DFT results

compound  symmetry  case  theory  remark  result
Sn₃Y  -  (111)-oriented slab, thickness ~11 Å, Pb replacing the outermost Sn atoms  rev-vdW-DF2  -  computed band gap 0.00 eV
hexagonal In₃Sc₁₀Te₃  P6̄2m  Sn_In defect, 1 in every 6 substituted  r2SCAN+SOC  doubtful: it includes the strain energy of another functional's geometry  substitution energy -0.57 eV